compound & symmetry & case & theory & remark & mean transverse strain [%] \\
\hline
hcp Y & P63/mmc & +1.5% uniaxial strain along [11-20] & DFT-r2SCAN & - & -0.376 \\
TiSn$_{3}$S$_{4}$Se$_{4}$ & No. 156 & uniaxial strain ε = +2% along [0001] & PBE+D3(BJ) & - & -0.163 \\
Al4TeSeS2 & P3m1 & +0.75% uniaxial strain along [1-100] & PBE+D3(BJ) & - & -0.168 \\
ordered W$_{0.5}$Mo$_{0.5}$N & No. 156 & uniaxial strain ε = -0.5% along [11$\bar{2}$0] & DFT-PBE & - & 0.167 \\
ordered Cd$_{0.5}$Hg$_{0.5}$BeS$_{2}$ & No. 156 & uniaxial strain ε = -1.5% along [0001] & DFT-PBEsol & - & 0.576 \\
Li$_{3}$Ti$_{8}$O$_{16}$ & No. 115 & uniaxial strain ε = +1.5% along [001] & DFT-PBEsol & - & -0.490 \\
ordered In$_{0.25}$Ga$_{0.75}$S & No. 156 & uniaxial strain ε = -3% along [1$\bar{1}$00] & PBE+D3(BJ) & - & 0.756 \\
hexagonal perovskite CsMgCl$_{3}$ & - & uniaxial strain ε = +1.5% along [0001] & DFT-PBE & - & -0.165 \\
ScIn$_{2}$AlO$_{6}$ & No. 146 & uniaxial strain ε = +1% along [0001] & DFT-PBEsol & - & -0.227 \\
Cu$_{2}$CdSiSe$_{4}$ & No. 82 & uniaxial strain ε = +1% along [001] & DFT-PBEsol & - & -0.399 \\
ordered Cd$_{0.5}$Hg$_{0.5}$Se$_{0.5}$Te$_{0.5}$ & No. 156 & uniaxial strain ε = -1% along [0001] & DFT-PBEsol & - & 0.303 \\
ScSnSe$_{2}$I & No. 119 & uniaxial strain ε = +3% along [001] & DFT-PBE & - & -0.840 \\
NaInSe2 & R-3m & +2.4% uniaxial strain along [1-100] & DFT-PBEsol & - & -0.634 \\
FeCoPtNi & Pmmm & +0.8% uniaxial strain along [001] & DFT-PBEsol & doubtful & -0.277 \\
Pb$_{4}$SnS$_{3}$Te$_{2}$ & No. 107 & uniaxial strain ε = +1% along [110] & DFT (LDA) & - & -0.090 \\
wurtzite GaN & No. 186 & uniaxial strain ε = +2% along [1$\bar{1}$00] & DFT-PBE & - & -0.446 \\
ordered Ge$_{0.125}$Si$_{0.875}$C & No. 160 & uniaxial strain ε = -1% along [0001] & DFT-PBE & - & 0.093 \\
Fe$_{5}$Co$_{2}$Pt$_{2}$Ni & No. 123 & uniaxial strain ε = +2% along [110] & DFT-PBEsol & - & -0.647 \\
Li9Ge4 & P63/mmc & -1.2% uniaxial strain along [0001] & DFT-PBE & - & -0.044 \\
PtHg$_{2}$ & No. 123 & uniaxial strain ε = +3% along [110] & DFT-r2SCAN & - & -1.243 \\
In2GaAlO6 & R3 & +3% uniaxial strain along [0001] & DFT-PBE & - & -0.529 \\
FeCoPd & No. 156 & uniaxial strain ε = +2% along [0001] & DFT-PBEsol & - & -0.737 \\
SbB$_{7}$N$_{8}$ & No. 8 & uniaxial strain ε = +1.5% along [010] & PBE+D3(BJ) & doubtful: the k-mesh, or the interpolation on it, may be too coarse & -0.237 \\
Nb2CN & R-3m & +0.8% uniaxial strain along [0001] & DFT-PBE & - & -0.203 \\